DFT results

Within r²SCAN, Te_Sb at the Sb core of the 30° Shockley partial dislocation in AlSb (F4̄3m, #216) (Burgers vector 1/6⟨112⟩, line along ⟨110⟩, glide plane (111), core structure: glide set, with its core atoms paired along the line, one defect per 17.5 Å of line) (remark: not checked against measurements; includes the potential of a charged line, which depends on the cell) is found to have a transition level above the bulk valence band (+1/-1, at the core) of 0.23 eV.
O in an interstitial site at the As core of the sessile vacancy-type Frank partial in AsGa (F4̄3m, #216) (b = 1/3⟨111⟩, line direction ⟨110⟩, stacking fault on (111), lowest-energy core structure found, one defect per 16.0 Å of dislocation line) was studied in r²SCAN (remark: not checked against measurements), where its transition level above the bulk valence band (+2/0, at the core) equals 0.23 eV.
As_In at the In core of the 30° Shockley partial dislocation in InP (F4̄3m, #216) (Burgers vector 1/6⟨112⟩, line along ⟨110⟩, glide plane (111), core structure: glide set, with its core atoms paired along the line, one defect per 16.7 Å of line) was studied in r²SCAN (remark: not checked against measurements), where its transition level above the bulk valence band (+2/+1, in the bulk) equals 0.32 eV and its transition level above the bulk valence band (+1/0, in the bulk) equals 0.64 eV.
Si-site N at the Si-core 90° partial (Shockley type, basal plane) in CSi (P6₃mc, #186) (4H polytype, Burgers vector 1/3⟨1-100⟩, line along ⟨11-20⟩, glide plane (0001), core structure: glide set, with the double-period reconstruction, one defect per 12.3 Å of line) was studied in r²SCAN (remark: not checked against measurements), where its transition level above the bulk valence band (+1/0, at the core) equals 0.80 eV, its transition level above the bulk valence band (0/-1, at the core) equals 1.60 eV, its transition level above the bulk valence band (+1/0, in the bulk) equals 1.33 eV and its transition level above the bulk valence band (0/-1, in the bulk) equals 1.83 eV.
Nitrogen interstitial at the 90° Shockley partial in Ge (Fd3̄m, #227) (Burgers vector 1/6⟨112⟩, line along ⟨110⟩, glide plane (111), core structure: glide set, with the double-period reconstruction, one defect per 16.1 Å of line) was studied in r²SCAN (remark: not checked against measurements), where its transition level above the bulk valence band (+1/-1, in the bulk) equals 0.11 eV.